We ran r2SCAN meta-GGA on NbTaCu6S8 [P-4m2, #115] and found that its phonon thermal conductivity κph in the direction where it is highest, from the Boltzmann equation with r2SCAN at 300 K is 4.15 W/(m K).
When Mg3ZnS4 [Pmn21] (temperature: 300) is calculated with r2SCAN+rVV10, the phonon thermal conductivity κph in the direction where it is highest, from the Boltzmann equation with r2SCAN at 300 K is 14.33 W/(m K), the isotropic average of the lattice thermal conductivity tensor at 300 K without isotopic disorder (phonon Boltzmann equation, r2SCAN meta-GGA) is 14.05 W/(m K), the relative weight of four-phonon processes in the scattering of heat-conducting phonons at 300 K (r2SCAN Boltzmann transport) is 10.3 %, the mean free path above which phonons carry half of the heat at 300 K (Boltzmann transport, r²SCAN) is 89.8 nm, the a-axis lattice thermal conductivity at 300 K (r2SCAN, phonon BTE) is 13.97 W/(m K) and the lattice thermal conductivity along the b axis at 300 K (BTE, r2SCAN) is 12.00 W/(m K).
When CaSeO4 (calcium selenate) [Pbcn, #60] is calculated with r2SCAN meta-GGA, the phonon thermal conductivity κph in the direction where it is highest, from the Boltzmann equation with r2SCAN at 300 K is 6.35 W/(m K).
When Ca3BaSiN4 [I41/a, #88] is calculated with r2SCAN meta-GGA, the phonon thermal conductivity κph in the direction where it is highest, from the Boltzmann equation with r2SCAN at 300 K is 1.00 W/(m K).
We ran r2SCAN+rVV10 on wurtzite MgSe [P63mc] and found that its phonon thermal conductivity κph in the direction where it is highest, from the Boltzmann equation with r2SCAN at 300 K is 25.89 W/(m K).
When L-Mg2NF is calculated with r2SCAN+rVV10, the phonon thermal conductivity κph in the direction where it is highest, from the Boltzmann equation with r2SCAN at 300 K is 16.69 W/(m K).
When ZnAlAsS [R3m] is calculated with r2SCAN meta-GGA, the phonon thermal conductivity κph in the direction where it is highest, from the Boltzmann equation with r2SCAN at 300 K is 17.56 W/(m K) and the lattice thermal conductivity enhancement on isotopic purification at 300 K (r2SCAN) is 3.14 %.
We ran r2SCAN meta-GGA on CdMgLi2P2 [I-42d, #122] (temperature: 300) and found that its phonon thermal conductivity κph in the direction where it is highest, from the Boltzmann equation with r2SCAN at 300 K is 2.94 W/(m K), its isotropic average of the lattice thermal conductivity tensor at 300 K without isotopic disorder (phonon Boltzmann equation, r2SCAN meta-GGA) is 2.97 W/(m K), its relative weight of four-phonon processes in the scattering of heat-conducting phonons at 300 K (r2SCAN Boltzmann transport) is 4.6 %, its mean free path above which phonons carry half of the heat at 300 K (Boltzmann transport, r²SCAN) is 85.5 nm, its a-axis lattice thermal conductivity at 300 K (r2SCAN, phonon BTE) is 2.94 W/(m K) and its lattice thermal conductivity along the b axis at 300 K (BTE, r2SCAN) is 2.94 W/(m K).
When In5AgTe8 [P-42m, #111] is calculated with r2SCAN meta-GGA, the phonon thermal conductivity κph in the direction where it is highest, from the Boltzmann equation with r2SCAN at 300 K is 2.27 W/(m K).
When Li3VSe4 [P-43m] is calculated with r2SCAN+rVV10, the phonon thermal conductivity κph in the direction where it is highest, from the Boltzmann equation with r2SCAN at 300 K is 1.00 W/(m K).
We ran r2SCAN meta-GGA on Rb2B2Se7 [C2/c, #15] and found that its phonon thermal conductivity κph in the direction where it is highest, from the Boltzmann equation with r2SCAN at 300 K is 1.02 W/(m K).
When Sn3Os2 [Pbcn, #60] is calculated with r2SCAN meta-GGA, the phonon thermal conductivity κph in the direction where it is highest, from the Boltzmann equation with r2SCAN at 300 K is 2.26 W/(m K).
When HfGeTe4 [Cmc21, #36] is calculated with r2SCAN+rVV10, the phonon thermal conductivity κph in the direction where it is highest, from the Boltzmann equation with r2SCAN at 300 K is 6.37 W/(m K).
We ran r2SCAN+rVV10 on CaZnSn2As4 [I-4] and found that its phonon thermal conductivity κph in the direction where it is highest, from the Boltzmann equation with r2SCAN at 300 K is 1.67 W/(m K).
When LiCuIn2Se4 [I-4] is calculated with r2SCAN+rVV10, the phonon thermal conductivity κph in the direction where it is highest, from the Boltzmann equation with r2SCAN at 300 K is 5.96 W/(m K).
We ran r2SCAN+rVV10 on Sn2K2O3 [I213, #199] and found that its phonon thermal conductivity κph in the direction where it is highest, from the Boltzmann equation with r2SCAN at 300 K is 1.51 W/(m K).
We ran r2SCAN meta-GGA on LaBO3 [Pnma] and found that its phonon thermal conductivity κph in the direction where it is highest, from the Boltzmann equation with r2SCAN at 300 K is 4.11 W/(m K).
When CuIn3Se5 [P1] is calculated with r2SCAN meta-GGA, the phonon thermal conductivity κph in the direction where it is highest, from the Boltzmann equation with r2SCAN at 300 K is 3.46 W/(m K).
When cubic zirconium oxysulfide is calculated with r2SCAN meta-GGA, the phonon thermal conductivity κph in the direction where it is highest, from the Boltzmann equation with r2SCAN at 300 K is 9.13 W/(m K).
When lanthanum stannate pyrochlore (temperature: 300) is calculated with r2SCAN meta-GGA, the phonon thermal conductivity κph in the direction where it is highest, from the Boltzmann equation with r2SCAN at 300 K is 7.36 W/(m K), the isotropic average of the lattice thermal conductivity tensor at 300 K without isotopic disorder (phonon Boltzmann equation, r2SCAN meta-GGA) is 7.39 W/(m K), the relative weight of four-phonon processes in the scattering of heat-conducting phonons at 300 K (r2SCAN Boltzmann transport) is 6.2 %, the mean free path above which phonons carry half of the heat at 300 K (Boltzmann transport, r²SCAN) is 104.9 nm, the a-axis lattice thermal conductivity at 300 K (r2SCAN, phonon BTE) is 7.36 W/(m K) and the lattice thermal conductivity along the b axis at 300 K (BTE, r2SCAN) is 7.36 W/(m K).
We ran r2SCAN meta-GGA on Al2GaN3 [Cm, #8] and found that its phonon thermal conductivity κph in the direction where it is highest, from the Boltzmann equation with r2SCAN at 300 K is 155.99 W/(m K) and its lattice thermal conductivity enhancement on isotopic purification at 300 K (r2SCAN) is 4.17 %.
When Ga5P3Se3 [Pmm2] is calculated with r2SCAN+rVV10, the phonon thermal conductivity κph in the direction where it is highest, from the Boltzmann equation with r2SCAN at 300 K is 17.55 W/(m K).
We ran r2SCAN meta-GGA on Ta4InBi3O16 [P1, #1] and found that its phonon thermal conductivity κph in the direction where it is highest, from the Boltzmann equation with r2SCAN at 300 K is 1.87 W/(m K).
When In2Zn3Te6 [C2, #5] (temperature: 300) is calculated with r2SCAN+rVV10, the phonon thermal conductivity κph in the direction where it is highest, from the Boltzmann equation with r2SCAN at 300 K is 4.65 W/(m K), the isotropic average of the lattice thermal conductivity tensor at 300 K without isotopic disorder (phonon Boltzmann equation, r2SCAN meta-GGA) is 4.16 W/(m K), the relative weight of four-phonon processes in the scattering of heat-conducting phonons at 300 K (r2SCAN Boltzmann transport) is 11.3 %, the mean free path above which phonons carry half of the heat at 300 K (Boltzmann transport, r²SCAN) is 100.3 nm, the a-axis lattice thermal conductivity at 300 K (r2SCAN, phonon BTE) is 4.50 W/(m K) and the lattice thermal conductivity along the b axis at 300 K (BTE, r2SCAN) is 3.32 W/(m K).